hybrid DFT (HSE06) run on ordered HgTe₀.₈S₀.₂ in P3m1, carriers: electrons finished: HSE06 electron effective mass along the lightest direction = 0.33 mₑ, HSE06 electron effective mass along the heaviest direction = 1.39 mₑ, assured electron density-of-states effective mass (HSE06) = 0.54 mₑ, HSE06 Fermi surface complexity factor for electrons = 1.3, assured electron complexity factor (HSE06) = 1.3, minimum vertical separation between the two lowest conduction bands near the CBM (HSE06) = 0.19 eV
hybrid DFT (HSE06) run on ordered CdSe₀.₂S₀.₈ in P2₁, carriers: electrons finished: HSE06 electron effective mass along the lightest direction = 0.16 mₑ, HSE06 electron effective mass along the heaviest direction = 0.17 mₑ, assured electron density-of-states effective mass (HSE06) = 0.16 mₑ, HSE06 Fermi surface complexity factor for electrons = 1, assured electron complexity factor (HSE06) = 1, minimum vertical separation between the two lowest conduction bands near the CBM (HSE06) = 1.54 eV
hybrid DFT (HSE06) run on SrZn₂O₃ in Immm, carriers: electrons finished: HSE06 electron effective mass along the lightest direction = 0.30 mₑ, HSE06 electron effective mass along the heaviest direction = 0.34 mₑ, assured electron density-of-states effective mass (HSE06) = 0.31 mₑ, HSE06 Fermi surface complexity factor for electrons = 1, assured electron complexity factor (HSE06) = 1, minimum vertical separation between the two lowest conduction bands near the CBM (HSE06) = 2.97 eV